Simulation summary

- O vacancy in the vicinity of the a-In₃GaZn₂O₈/a-HfO₂ interface, interface 2, depth 5.5 Å into a-In₃GaZn₂O₈, CN(Ga) = 1, CN(In) = 1, CN(Zn) = 1: HSE06 (remark: one site in one model) total spin moment in charge state +1 1 Bohr magnetons, d_min(Ga-In) across the vacancy, q = +1 3.31 Å, Hirshfeld spin moment of the In atom carrying the most spin, charge state +1 0.26 Bohr magnetons
- Cl/SiO₂ (one atom on a pristine free-standing hexagonal bilayer), at the top of the permeation barrier: rev-vdW-DF2 on r2SCAN+rVV10 geometries net spin magnetic moment μs 1 Bohr magnetons
- O vacancy near the interface of SiO₂ on the polar faces of 4H-SiC, 4.0 Å into the a-SiO₂ from interface 1, (0001) Si face of 4H-SiC in contact with SiO₂, bonded to 2 Si: HSE06 (remark: one site in one model) total spin moment in charge state +2 0.00 Bohr magnetons, shortest Si···Si separation across the vacancy, charge state +2 4.79 Å
- one F atom on free-standing monolayer h-BN with a divacancy, at its landing site: HSE06-D3(BJ) on r2SCAN+rVV10 geometries (remark: bonds of the sheet break open) net spin magnetic moment μs 1 Bohr magnetons, calculated band gap at Γ for a periodic sheet of 70 atoms 3.00 eV
- V_N near the Si₃N₄/Al₀.₂₅Ga₀.₇₅N interface on the polar faces of Al₀.₂₅Ga₀.₇₅N, 2.3 Å into amorphous Si₃N₄ from interface 2 (N face, (0001̄), of Al₀.₂₅Ga₀.₇₅N), site bonded to 3 Si: HSE06 (remark: one site in one model; the defect moves or rebonds away from this site) total spin moment in charge state +1 0.00 Bohr magnetons, shortest Si···Si separation across the vacancy, charge state +1 2.90 Å
- singly coordinated O with a dangling bond, bonded to one Si, near the SiO₂/Si(111) interface, interface model 2, within non-crystalline SiO₂, 0.7 Å from interface no. 2: HSE06 (remark: one site in one model) total spin moment in charge state 0 1 Bohr magnetons, minimum bond length at the O atom (O–Si bond), charge state 0 1.558 Å, intrinsic atomic orbital (IAO) partial charge of O in charge state 0 -0.82 e, Hirshfeld spin moment of the O atom carrying the most spin, charge state 0 0.28 Bohr magnetons
- W substituting for Se in an isolated 2H-WSe₂ monolayer biaxially compressed by 2%: HSE06 (remark: the same atoms are lower as another defect; such sites, shapes and spins missed their lab check) net spin magnetic moment (q = +1) 1 Bohr magnetons, net spin magnetic moment (q = 0) 2 Bohr magnetons, net spin magnetic moment (q = -1) 3 Bohr magnetons
- O vacancy in the near-interface region of crystalline monoclinic HfO₂(001) on amorphous SiO₂, layer: amorphous SiO₂, distance from interface 1: 3.4 Å, bonded atoms: 2 Si: HSE06 (remark: one site in one model) total spin moment in charge state +1 1 Bohr magnetons, shortest Si···Si separation across the vacancy, charge state +1 5.26 Å, Hirshfeld spin moment of the Si atom carrying the most spin, charge state +1 0.70 Bohr magnetons